We ran rev-vdW-DF2 on V₂Se₃SH₂ (Pm) (remark: doubtful) and found that its mean electron mass is 0.84 electron masses.